First-principles data

Compound & Symmetry & System & Method & Remark & Result & experimental value \\
\hline
Au₆MgPd & I4/mmm, #139 & -0.8% biaxial strain in the (001) plane & DFT (LDA) & - & density of states within about 0.2 eV of the Fermi energy 0.306 states/eV per atom & - \\
BaScAlO4 & Imma & - & SevenNet-0 (machine-learned potential) & - & volume per atom 14.0 Å3/atom & - \\
Al₂Mg₃S₆ & R3, #146 & on the lattice of Mg3Al2Se6 & DFT (PBEsol) & - & elastic stiffness c33 57.14 GPa; elastic stiffness c44 17.46 GPa; Poisson's ratio (Hill) 0.202; longitudinal sound velocity v_l (polycrystalline) 5.319 km/s; transverse elastic wave velocity in the polycrystal 3.249 km/s; Debye characteristic temperature from elastic data 360.3 K & - \\
C₂₂H₈S₆ & P-1, #2 & at 1 GPa & GW (G₀W₀@PBE) & - & theoretical band gap 1.92 eV & - \\
Al₂Ir & Fm-3m, #225 & +2% uniaxial strain along [111], other dimensions held & DFT (LDA) & - & density of states within about 0.2 eV of the Fermi energy 0.413 states/eV per atom; mean Fermi speed 8.523 10⁵ m/s; E_strained − E_unstrained 4.492 meV atom⁻¹; uniaxial stress (tension positive) 4.340 GPa & - \\
CoRu₃TaTi₃ & P4mm, #99 & - & MACE-MPA-0 (machine-learned potential) & - & VRH shear modulus G 73.92 GPa; Hill Young's modulus E_H 198.6 GPa; elastic stiffness c11 337.8 GPa; elastic stiffness c12 131.5 GPa; elastic stiffness c13 167.6 GPa; elastic stiffness c33 295.1 GPa & - \\
C12H11Cl3CoN6 & P-1 & at 1 GPa & CHGNet 0.3.0+D3(BJ) (machine-learned potential) & without LO-TO splitting & highest optical phonon frequency at Γ 3193 cm^-1 & - \\
Cr₃W₂ & C2/m, #12 & - & DFT (r2SCAN) & - & theoretical band gap 0.00 eV & - \\
HfSe₁₀Sn₄ & P-3m1, #164 & +1% biaxial strain in the (0001) plane & r2SCAN+D3(BJ) & - & cell parameter a 3.847 Å; unit-cell parameter c 30.89 Å; crystal density 6.053 g cm⁻³; average nearest-neighbor distance ⟨d_NN⟩ 2.712 Å; minimum first-shell distance around Hf 2.685 Å; d_max from Hf to its first coordination shell 2.685 Å & - \\
SnSe₂ (tin diselenide) & R-3m, #166 & - & hybrid DFT (HSE06) & - & theoretical band gap 1.17 eV & SnSe2 (trigonal, P-3m1): band gap 0.97 eV \\
B19 AuTi & Pmma, #51 & +0.75% uniaxial strain along [010] & PBEsol+DMFT & - & highest long-lived on-site d-electron moment in the paramagnetic (PM) phase 0.592 μB; largest instantaneous d-shell magnetic moment 1.746 μB; quasiparticle mass renormalization 1.624 & - \\
In5BiS9 & Cm & - & HSE06+D3(BJ) & - & theoretical minimum direct band gap 2.583 eV & - \\
Mg2CuAlTe4 & I-42m & - & DFT (r2SCAN) & - & frequency of the lowest Γ-point optical mode (negative values denote imaginary frequencies) 54.28 cm^-1 & - \\
ordered Ta₀.₅Nb₀.₅Rh₃ & P4/mmm, #123 & -4.5% biaxial strain in the (001) plane & HSE12 & - & density of states within about 0.2 eV of the Fermi energy 0.251 states/eV per atom & - \\
Ta3PdSi3 & C2/m & - & DFT (r2SCAN) & doubtful: the average over energy may be far from the value at the Fermi level itself, and can even change the other way & density of states within about 0.4 eV of the Fermi energy 0.382 states/eV per atom & - \\
B₂MgN₄Si & I-42m, #121 & - & DFT (r2SCAN) & doubtful & orientationally averaged effective hole mass (harmonic average) 1.739 mₑ & - \\